With r²SCAN, we obtain for Cs2SiCl2F4 (I4/mmm) an atomic volume of 22.5 Å3/atom.
With PBEsol, we obtain for W3Ru8Al (R3m) an atomic volume of 14.6 Å3/atom.
Calculations on BrI2K3 (No. 123) with PBEsol yield an electron effective mass m* of 0.31 m₀.
With PET-MAD-S 1.6 (machine-learned potential), we obtain for CGeSi4 (No. 44) an incompressibility of 111 GPa.